the gas-phase reaction Ru(CO)4(py) → Ru(CO)4 + pyridine (py: pyridine) was studied in PBE0-D3(BJ), where its d_reactant(Ru-N), leaving ligand equals 2.177 Å, its total Wiberg-Mayer bond order to the dissociating ligand equals 0.32, its relaxed force constant of the bond that breaks equals 145 N/m, its sum of Bader atomic charges over the leaving ligand in the reactant equals 0.13 e and its electronic bond dissociation energy without fragment relaxation equals 182 kJ/mol.

the gas-phase reaction Ru(CO)4(NCMe) → Ru(CO)4 + MeCN (NCMe: acetonitrile) was studied in PBE0-D3(BJ), where its d_reactant(Ru-N), leaving ligand equals 2.074 Å, its total Wiberg-Mayer bond order to the dissociating ligand equals 0.37, its relaxed force constant of the bond that breaks equals 159 N/m, its sum of Bader atomic charges over the leaving ligand in the reactant equals 0.03 e and its electronic bond dissociation energy without fragment relaxation equals 161 kJ/mol.